DFT results

| crystal | space group | system | method | remark | result |
|---|---|---|---|---|---|
| CaNiSi3 | I4mm, tetragonal | (100) facet, film thickness 8.1 Å | HSE06 hybrid DFT | - | DOS within ~0.2 eV of EF 0.286 states/eV per atom |
| MgLaPd2Ge2 | P-3m1, trigonal | (10-10) facet, film thickness 3.7 Å | r²SCAN+SOC | - | DOS within ~0.2 eV of EF 0.572 states/eV per atom |
| ZrTi2Nb2N5 | I4mm, tetragonal | (110) facet, film thickness 8.7 Å | HSE06 hybrid DFT | - | DOS within ~0.2 eV of EF 0.287 states/eV per atom |
| Ru3Ir2NiAl2 | - | (110) film, about 8 Å thick (on the ordered crystal's own axes) | HSE03 | - | DOS within ~0.2 eV of EF 0.819 states/eV per atom |
| WCo | R-3m | (11-20) surface, 4.0 Å film | r2SCAN meta-GGA | - | DOS within ~0.2 eV of EF 0.947 states/eV per atom; spin polarization near EF -23.34 %; largest atomic spin magnetic moment 1.776 μB |
| Nb4Mo | I4/m, tetragonal | (110) facet, film thickness 20.6 Å | DFT-LDA | - | DOS within ~0.2 eV of EF 1.113 states/eV per atom |
| ordered LaGa0.5Al2.5 | Amm2, orthorhombic | - | DFT (PBEsol) | doubtful | DOS within ~0.2 eV of EF 0.309 states/eV per atom |
| Zr2TiAl | Fm-3m, cubic | (110) facet, film thickness 4.8 Å | HSE06 hybrid DFT | - | DOS within ~0.2 eV of EF 0.785 states/eV per atom; spin polarization near EF 11.57 %; largest atomic spin magnetic moment 1.598 μB |
| ScRhPtSn | I-4m2 | (100) surface, 4.2 Å film | HSE06 hybrid DFT | - | DOS within ~0.2 eV of EF 0.341 states/eV per atom |
| IrCo2Al4 | R-3m, rhombohedral | (0001) facet, film thickness 6.5 Å | HSE06 hybrid DFT | - | DOS within ~0.2 eV of EF 0.489 states/eV per atom |
| Ca6AgGa5 | Cmmm, orthorhombic | (010) facet, film thickness 7.7 Å | HSE06 hybrid DFT | doubtful | DOS within ~0.2 eV of EF 0.614 states/eV per atom |
| NbSn2 | I4/mmm, tetragonal | (100) facet, film thickness 9.1 Å | HSEsol | - | DOS within ~0.2 eV of EF 0.600 states/eV per atom |
| Ni2AgIn2 | P-3m1 | - | HISS | - | DOS within ~0.2 eV of EF 0.336 states/eV per atom |
| HfMnIrRh | F-43m, cubic | (110) facet, film thickness 4.4 Å | HISS | - | DOS within ~0.2 eV of EF 0.326 states/eV per atom; spin polarization near EF 11.75 %; largest atomic spin magnetic moment 4.425 μB |
| ThIrAl | P-62m, hexagonal | - | r²SCAN-L | - | DOS within ~0.2 eV of EF 0.582 states/eV per atom |
| HfZr3Nb | P-1, triclinic | (010) facet, film thickness 7.0 Å | DFT (PBEsol) | - | DOS within ~0.2 eV of EF 1.269 states/eV per atom |